Computed values

Q: What does r²SCAN give for cubic Ra2YMoO6 in Fm-3m (under biaxial strain of +1.5% in the (001) plane) (remark: without LO-TO splitting)?
A: The highest Γ-point phonon frequency is 733 1/cm.

Task: estimate the HSE06 result for Zn2Si in Fm-3m (remark: without LO-TO splitting).
Answer: highest Γ-point phonon frequency 231 1/cm

Q: What does PBEsol give for trigonal NaMgAu2In2 in P-3m1 (remark: without LO-TO splitting)?
A: The highest Γ-point phonon frequency is 235 1/cm.

Task: estimate the SevenNet-0 (machine-learned potential) result for MnHgS2 in P3m1 (remark: without LO-TO splitting).
Answer: highest Γ-point phonon frequency 275 1/cm